Calculated properties

DFT-PBEsol gives the (112̄0) surface plane of Ni₆Pt [R3̄m] (3.8 Å film) a WF of 4.79 eV. DFT-HSE06 gives the (010) surface plane of NbVO₄ [Cmm2] (10.0 Å film) a WF of 5.66 eV. DFT (LDA) predicts that the point defect Br_Te in a sheet of ZrTe (1 in 18) (remark: doubtful) has a WF of 3.93 eV. MGGAC gives a (010) thin film of Ga₂PSb (about 7 Å thick ({11-20} on the underlying hexagonal axes), with B for the outermost Ga) a WF of 5.47 eV.